Calculated properties

- NO adsorption complex on clean Ir(111), non-dissociative adsorption, θ = 0.98 nm⁻²: RPBE shortest bond from adsorbate N to surface Ir 2.08 Å